When Ruddlesden-Popper Sr5Ti4O13 with 2 Ba for Sr in 2 formula units (lowest arrangement found, stress-free, space group Cm, the ideal Ruddlesden-Popper cell's axes a ≤ b) is calculated with PBEsol on r2SCAN+rVV10 geometries (remark: not checked against measurements), the mean Born effective charge of Ti along a is 7.10 e, the mean Born effective charge of Ti along b is 7.10 e, the mean Born effective charge of Ti along c is 6.36 e, the mean Born effective charge of O along a is -3.16 e, the mean Born effective charge of O along b is -3.16 e and the mean Born effective charge of O along c is -2.99 e.